First-principles data

Crystal  Space group  System  Theory  Remark  Result
BiPbCa2O6  R3  (10-10) plane strained biaxially by -1%  r²SCAN  -  lattice parameter c 14.88 Å; density 6.775 g/cm^3; mean nearest-neighbor separation 2.197 Å; shortest Pb nearest-neighbour distance 2.159 Å; longest Pb–X distance (X = first-shell neighbor) 2.275 Å; lattice strain perpendicular to the (10-10) planes 0.926 %
Hg2Zn5S5Se2  R3m  +1.6% biaxial strain in the (0001) plane, other dimensions held  r²SCAN  -  conduction-band effective mass 0.12 m₀
IrGd5LaSe2  Amm2  -  HSE  -  calculated band gap 0.00 eV
Ga7InSe5S3  P3m1  (0001) plane strained biaxially by -3%  HSE06+D3  -  calculated band gap 2.35 eV
PbLaFeSnO6  Pc  -  r²SCAN+rVV10  not the ground state  E_form -2.22 eV/atom
Ni4Y2MgGe3  P-4m2  -  r²SCAN  -  a-axis lattice constant 4.038 Å; lattice parameter c 9.896 Å; density 6.739 g/cm^3; mean nearest-neighbor separation 2.499 Å
MgHgZn2S4  I-42m  -  HLE17  -  conduction-band effective mass 0.27 m₀
ordered Mo0.25W0.75Te2  Imm2  (010) plane strained biaxially by +1%  rev-vdW-DF2  doubtful  conduction-band effective mass 0.48 m₀